AM05 predicts that the Ti-Cu-Al compound TiCu<sub>2</sub>Al (Fm-3m, no. 225) has an elastic constant C<sub>44</sub> of 113.2 GPa, a Poisson's ratio (Hill) of 0.304, a v<sub>L</sub> (polycrystal) of 6.094 km/s, a speed of sound (shear waves, polycrystal) of 3.233 km/s and a Debye temperature derived from elastic moduli of 454.7 K.
HSE06 predicts that Pb<sub>5</sub>SSe<sub>4</sub> (C2/m, no. 12) (biaxially strained by +2% in the (001) plane, cell otherwise fixed) has a mean nearest-neighbour (NN) spacing of 3.064 Å, a distance from sulfur to the closest atom in its first coordination shell of 3.024 Å and a longest S–X distance (X = first-shell neighbor) of 3.072 Å.
r2SCAN+D3(BJ) predicts that Ge<sub>2</sub>S<sub>3</sub>H<sub>2</sub> (R-3, no. 148) (-1.5% isotropic strain within the (0001) plane) (remark: doubtful: two programs disagree under rev-vdW-DF2) has a direction-averaged hole mass m<sub>h</sub> (harmonic mean) of 6.224 m_0.
optB88-vdW gives the Hf-Ru-In compound Hf<sub>4</sub>Ru<sub>5</sub>In (P4/mmm, no. 123) a V/N of 17.0 Å3/atom.
PBEsol predicts that Zn<sub>2</sub>RbCsSbP (P-3m1, no. 164) has a V/N of 30.5 Å3/atom.
LDA gives the Pt-Co-Sn compound PtCoSn (C2/m, no. 12) a magnetic moment of 0.19 μ_B/atom.
PET-MAD-S 1.6 (machine-learned potential) gives Al<sub>4</sub>N<sub>2</sub>PSb (Amm2, no. 38) (remark: doubtful: it relaxed to a cell whose proportions differ from the given one's by over 8%) a V/N of 16.0 Å3/atom.
MACE-MPA-0+D3(BJ) (machine-learned potential) predicts that half-Heusler TiPtGe (F-43m) has a V/N of 17.4 Å3/atom.